DFT results

BaPtAu4 [Cmmm], at 4 GPa by LDA (remark: without LO-TO splitting) -> highest Γ-point phonon frequency 210 cm^-1
Al2GaSbAs2 [P1] by PBEsol -> hole conductivity effective mass (directional harmonic mean) 0.177 m₀, Hill shear modulus 35.29 GPa, Hill-averaged Young's modulus 89.39 GPa, ω_max(Γ) of the simulation cell 350.5 cm^-1, excess enthalpy over a mechanical mixture of R3 Al2GaSb3 and R3 Al2GaAs3 15.68 meV/atom, Poisson's ratio (Voigt–Reuss–Hill average) 0.267
CdMg7S5Se3 [P3m1] by sX-LDA -> theoretical minimum direct band gap 2.826 eV
LiBrF4 [I-4] by r2SCAN -> hole conductivity effective mass (directional harmonic mean) 4.389 m₀, Hill shear modulus 4.95 GPa, Hill-averaged Young's modulus 13.21 GPa, C11 34.45 GPa, C12 -0.26 GPa
Zr2Ti2GeSi [P4mm] by PBEsol (remark: without LO-TO splitting) -> highest Γ-point phonon frequency 347 cm^-1
Mo2H [C2/m] by HSEsol -> theoretical VBM–CBM gap 0.00 eV
Cd2SnSiBi4 [I-4] by LDA (remark: doubtful: it includes the strain energy of another functional's geometry) -> formation energy per atom 0.19 eV/atom
TiSeTe [C2/m] by N12 -> theoretical VBM–CBM gap 0.00 eV